- RuPtNi2Al8 (C2): PET-OMat-S (machine-learned potential) formation energy -0.5 eV/atom
- MgNiO2 (R-3m): PET-OMat-S (machine-learned potential) (remark: without LO-TO splitting) top zone-centre optical mode 542 cm⁻¹